Within PBEsol, In3GaN4 [P-43m, #215] is found to have a min. optical phonon freq. at Γ (imag. as negative) of 118.0 cm-1.

BaZrO3 [I4/mcm, #140] (-0.5% [001] uniaxial strain) was studied in SevenNet-0 (machine-learned potential), where its min. optical phonon freq. at Γ (imag. as negative) equals -27.99 cm-1.

Sc2PBr [P4/mmm, #123] was studied in PBE, where its min. optical phonon freq. at Γ (imag. as negative) equals 50.57 cm-1.

Within r2SCAN, SiSb2O7 [P6_3/m, #176] is found to have a min. optical phonon freq. at Γ (imag. as negative) of 45.65 cm-1.

Within PBEsol, GaAlSb2 [R3m, #160] (+2.25% shear deformation between [1-100] and [11-20]) is found to have a min. optical phonon freq. at Γ (imag. as negative) of 43.31 cm-1.

Within GFN1-xTB (tight binding), Ga4Al4NP7 [Cm, #8] is found to have a min. optical phonon freq. at Γ (imag. as negative) of 58.04 cm-1.

Within PBEsol, wurtzite InP (+4.5% [0001] uniaxial strain) is found to have a min. optical phonon freq. at Γ (imag. as negative) of 54.82 cm-1.

Ti3CoSi3Ge [Pm, #6] was studied in PET-OMat-S (machine-learned potential), where its min. optical phonon freq. at Γ (imag. as negative) equals 114.9 cm-1.

GaTlSe2 [R-3m, #166] was studied in PBEsol, where its min. optical phonon freq. at Γ (imag. as negative) equals 44.88 cm-1.

Within MACE-MPA-0 (machine-learned potential), MgSc2HfO6 [P-3m1, #164] (remark: doubtful: it relaxed to a cell whose proportions differ from the given one's by over 8%) is found to have a min. optical phonon freq. at Γ (imag. as negative) of 43.08 cm-1.

Within r2SCAN, wurtzite GaP [P6_3mc, #186] (+2% equibiaxial strain in (10-10)) is found to have a min. optical phonon freq. at Γ (imag. as negative) of 83.03 cm-1.

Ca3In2 [P4/mbm, #127] was studied in SevenNet-l3i5 (machine-learned potential), where its min. optical phonon freq. at Γ (imag. as negative) equals 52.41 cm-1.